DFT results

[transition-state theory on r²SCAN+rVV10] amorphous Al2O3 with 7.2 OH/nm², reaction MoCl5 → MoCl4* + Cl* at a full inhibitor layer of 1,2-ethanedithiol (bound by ethanedithiol + OH* → C2H5S2* + H2O; 2.7 per nm²), 1.11 nm² slab cell, gas phase at 10 Pa (remark: not checked against measurements; from a constrained structure, not a true saddle; one patch of a glass that a learned potential made; the slab has a lower form; with estimated vibrations): log10 of the prefactor of the reaction from the adsorbed state in s⁻¹ at 400 °C = 12.0, log10 of the forward rate constant from the adsorbed state (s⁻¹) at 400 °C = 2.4
[transition-state theory on r²SCAN+rVV10] bare Rh(111), reaction MoOCl4 → MoCl4* + O*, 0.99 nm² cell, gas at 10 Pa (remark: this method missed its lab check on sticking probabilities; a lower path may exist; a lower, reacted state exists; r2SCAN+rVV10's magnetism here may be an artefact; with estimated vibrations): log10 of the prefactor of the reaction from the adsorbed state in s⁻¹ at 250 °C = 13.0, log10 of the forward rate constant from the adsorbed state (s⁻¹) at 250 °C = 4.3
[transition-state theory on r²SCAN+rVV10] OH-covered wurtzite CoO(0001) (5.7 bridging OH/nm²) as a model for the native oxide on Co, reaction [C4H9S]* + Ru(tmm)(CO)3 → [C4H9S]Ru(tmm)(CO)2* + CO (Ru(tmm)(CO)3 = tricarbonyl(trimethylenemethane)ruthenium) at a full inhibitor layer of butanethiol (bound by BuSH + OH* → C4H9S* + H2O; 5.7 per nm²), less one molecule per cell,, 1.40 nm² slab cell, gas phase at 10 Pa (remark: not checked against measurements; from a constrained structure, not a true saddle; with estimated vibrations): log10 of the prefactor of the reaction from the adsorbed state in s⁻¹ at 250 °C = 13.0, log10 of the forward rate constant from the adsorbed state (s⁻¹) at 250 °C = -27.3
[transition-state theory on r²SCAN+rVV10] disordered RuO2 layer on Ru(0001), with 3.8 OH per nm² (a model of ruthenium's native oxide), reaction Mo(NMe2)4 → C8H23MoN4* + H* (by C-H scission; Mo(NMe2)4 = tetrakis(dimethylamido)molybdenum), 1.57 nm² cell, gas at 10 Pa (remark: this method missed its lab check on sticking probabilities; includes a change of the surface's moments; includes a rearrangement of the surface; one patch of a glass that a learned potential made; with estimated vibrations): log10 of the prefactor of the reaction from the adsorbed state in s⁻¹ at 250 °C = 13.1, log10 of the forward rate constant from the adsorbed state (s⁻¹) at 250 °C = 7.0
[transition-state theory on r²SCAN+rVV10] clean Ru(0001), reaction Ru(acac)3 → Ru(acac)2* + acac* (Ru(acac)3 = tris(acetylacetonato)ruthenium) at a full inhibitor layer of bis(dimethylamino)dimethylsilane (bound by SiMe2(NMe2)2 → SiC6H17N2* + ½ H2; 1.9 per nm²), 1.57 nm² slab cell, gas phase at 10 Pa (remark: not checked against measurements; a structure isn't fully relaxed; a surface atom is drawn up, over an unknown barrier; from a constrained structure, not a true saddle; with estimated vibrations): log10 of the prefactor of the reaction from the adsorbed state in s⁻¹ at 250 °C = 8.6, log10 of the forward rate constant from the adsorbed state (s⁻¹) at 250 °C = -43.8
[transition-state theory on r²SCAN+rVV10] bare (100) face of TiC, reaction HfCp(NMe2)3 → Hf(NMe2)3* + C5H5* (HfCp(NMe2)3 = (cyclopentadienyl)tris(dimethylamido)hafnium), 1.21 nm² slab cell, gas phase at 10 Pa (remark: this method missed its lab check on sticking probabilities; a higher saddle may lie on the way; a structure isn't fully relaxed; the saddle covers only part of the step; with estimated vibrations): log10 of the prefactor of the reaction from the adsorbed state in s⁻¹ at 250 °C = 12.8, log10 of the forward rate constant from the adsorbed state (s⁻¹) at 250 °C = 1.4
[transition-state theory on r²SCAN+rVV10] TiN(111), with a full layer of O in the places of the next N, and H on one O in three, carrying the product of O-H* + MoCp2H2 → O-MoH(C5H5)2* + H2, reaction MoH(C5H5)2* + H2 → MoH2(C5H5)* + CpH, 0.93 nm² cell, gas at 10 Pa (remark: not checked against measurements; from a constrained structure, not a true saddle; the precursor's own reaction is doubtful; the reference surface relaxed to a lower form; with estimated vibrations): log10 of the prefactor of the reaction from the adsorbed state in s⁻¹ at 250 °C = 11.1, log10 of the forward rate constant from the adsorbed state (s⁻¹) at 250 °C = -0.1
[transition-state theory on r²SCAN+rVV10] clean W(110), reaction [C4H9S]* + HfI4 → I* + [C4H9S]HfI3 at a full inhibitor layer of butanethiol (bound by BuSH → C4H9S* + ½ H2; 6.1 per nm²), less one molecule per cell,, 1.48 nm² slab cell, gas phase at 10 Pa (remark: not checked against measurements; from a constrained structure, not a true saddle; the reference layer relaxed to a lower form; the top may be a constrained point on the way into the layer; with estimated vibrations): log10 of the prefactor of the reaction from the adsorbed state in s⁻¹ at 250 °C = 12.5, log10 of the forward rate constant from the adsorbed state (s⁻¹) at 250 °C = -9.6
[transition-state theory on r²SCAN+rVV10] bare Co(0001), reaction Ru(chd)(CO)3 → Ru(CO)3* + chd* (Ru(chd)(CO)3 = tricarbonyl(1,3-cyclohexadiene)ruthenium), 0.84 nm² cell, gas at 10 Pa (remark: this method missed its lab check on sticking probabilities; from a constrained structure, not a true saddle; with estimated vibrations): log10 of the prefactor of the reaction from the adsorbed state in s⁻¹ at 250 °C = 13.2, log10 of the forward rate constant from the adsorbed state (s⁻¹) at 250 °C = 4.1
[transition-state theory on r²SCAN+rVV10] methyl-functionalized amorphous SiO2 (model of SiOCH) with 2.8 Si-CH3/nm² and 1.4 OH/nm², reaction O-H* + Ru(tmm)(CO)3 → O-Ru(CO)3(tmm·H)* (Ru(tmm)(CO)3 = tricarbonyl(trimethylenemethane)ruthenium) at a full inhibitor layer of 1,3-diisopropylimidazol-2-ylidene (bound by IiPr + H* → C9H17N2*; 0.7 per nm²), 1.45 nm² slab cell, gas phase at 10 Pa (remark: not checked against measurements; one patch of a glass that a learned potential made; the slab may have a lower form; with estimated vibrations): log10 of the prefactor of the reaction from the adsorbed state in s⁻¹ at 250 °C = 13.1, log10 of the forward rate constant from the adsorbed state (s⁻¹) at 250 °C = -12.1
[transition-state theory on r²SCAN+rVV10] Mo(cht)(CO)2*-decorated amorphous HfO2 (6.7 OH per nm²), made by Mo(cht)(CO)3 → Mo(cht)(CO)2* + CO, reaction Mo(cht)(CO)2* + H2 → Mo(cht)(CO)(H2)* + CO (with further changes of bonds), 1.19 nm² slab cell, gas phase at 10 Pa (remark: not checked against measurements; a higher saddle may lie on the way; a lower path may exist; one patch of a glass that a learned potential made; the precursor's own reaction is doubtful; the reference surface relaxed to a lower form; the surface rearranged as it relaxed; with estimated vibrations): log10 of the prefactor of the reaction from the adsorbed state in s⁻¹ at 250 °C = 11.4, log10 of the forward rate constant from the adsorbed state (s⁻¹) at 250 °C = -14.3
[transition-state theory on r²SCAN+rVV10] hydroxylated (0001) surface of wurtzite ZnO with 5.6 bridging OH groups per nm², reaction O-H* + Hf(NMe2)4 → O-Hf(NMe2)3* + HNMe2 (Hf(NMe2)4 = tetrakis(dimethylamido)hafnium) at a full inhibitor layer of (dimethylamino)trimethylsilane (bound by SiMe3(NMe2) + H* → SiC3H9* + C2H7N; 2.8 per nm²), 1.44 nm² slab cell, gas phase at 10 Pa (remark: not checked against measurements; the polar slab has an unscreened field; with estimated vibrations): log10 of the prefactor of the reaction from the adsorbed state in s⁻¹ at 250 °C = 7.7, log10 of the forward rate constant from the adsorbed state (s⁻¹) at 250 °C = -19.4